Calculated properties

With r²SCAN, we obtain for trigonal PtRbTeO₆ (space group P312) a current spin polarization of -100 %.